First-principles data

ScOs2Ga [#225]
functional: DFT (r2SCAN)
width of the clear window above the lowest plasmon: 0.00 eV
width of the hyperbolic range of photon energy: 0.00 eV
chroma C*: 28
lightness L*: 62
redness a*: 18
yellowness b*: -21